[SevenNet-l3i5 (machine-learned potential)] Sr₂CuO₂I (#166): elastic stiffness coefficient c44 = 16.07 GPa, νH = 0.321, longitudinal wave speed cL in a polycrystal = 4.002 km s⁻¹, vt (polycrystal) = 2.055 km s⁻¹, elastic Debye temperature θD = 235.6 K
[PET-OMat-S (machine-learned potential)] LuCuCoP₂ (#119): elastic stiffness coefficient c44 = 73.08 GPa, νH = 0.309, longitudinal wave speed cL in a polycrystal = 5.143 km s⁻¹, vt (polycrystal) = 2.704 km s⁻¹, elastic Debye temperature θD = 374.1 K
[PET-OMat-S (machine-learned potential)] ScPd2Al3 (P6/mmm): elastic stiffness coefficient c44 = 60.90 GPa, νH = 0.286, longitudinal wave speed cL in a polycrystal = 5.938 km s⁻¹, vt (polycrystal) = 3.248 km s⁻¹, elastic Debye temperature θD = 419.9 K
[SevenNet-l3i5 (machine-learned potential)] MgCd2Sn2S5 (R-3m): elastic stiffness coefficient c44 = 25.29 GPa, νH = 0.345, longitudinal wave speed cL in a polycrystal = 4.429 km s⁻¹, vt (polycrystal) = 2.156 km s⁻¹, elastic Debye temperature θD = 257.8 K
[DFT (PBEsol)] PdRuSi₂ (#99): elastic stiffness coefficient c44 = 116.3 GPa
[PET-OMat-S (machine-learned potential)] In4NAsP2 (P3m1): elastic stiffness coefficient c44 = 25.74 GPa, νH = 0.298, empirical-model Hv = 4.306 GPa, longitudinal wave speed cL in a polycrystal = 4.375 km s⁻¹, vt (polycrystal) = 2.347 km s⁻¹, elastic Debye temperature θD = 268.8 K
[DFT (r2SCAN)] BeHg₃S₂Se₂ (#160): elastic stiffness coefficient c44 = 14.39 GPa, νH = 0.374, longitudinal wave speed cL in a polycrystal = 3.353 km s⁻¹, vt (polycrystal) = 1.506 km s⁻¹, elastic Debye temperature θD = 173.9 K
[MACE-MPA-0 (machine-learned potential)] CsLuTe₂ (#194): elastic stiffness coefficient c44 = 13.15 GPa, νH = 0.260, longitudinal wave speed cL in a polycrystal = 2.587 km s⁻¹, vt (polycrystal) = 1.472 km s⁻¹, elastic Debye temperature θD = 143.7 K
[SevenNet-l3i5 (machine-learned potential)] FeCu₃ (#139), lattice parameters set to FeIr₃ values: elastic stiffness coefficient c44 = 47.35 GPa, νH = 0.355, longitudinal wave speed cL in a polycrystal = 4.424 km s⁻¹, vt (polycrystal) = 2.099 km s⁻¹, elastic Debye temperature θD = 293.6 K
[HISS] Heusler TiRu₂Al: elastic stiffness coefficient c44 = 97.23 GPa, νH = 0.309, longitudinal wave speed cL in a polycrystal = 6.791 km s⁻¹, vt (polycrystal) = 3.571 km s⁻¹, elastic Debye temperature θD = 498.4 K
[optB88-vdW] GeP (P-3m1): elastic stiffness coefficient c44 = 33.17 GPa, νH = 0.174
[PET-OMat-S (machine-learned potential)] W₂Al₃C₅ (#166): elastic stiffness coefficient c44 = 73.55 GPa, νH = 0.316, longitudinal wave speed cL in a polycrystal = 6.586 km s⁻¹, vt (polycrystal) = 3.413 km s⁻¹, elastic Debye temperature θD = 525.3 K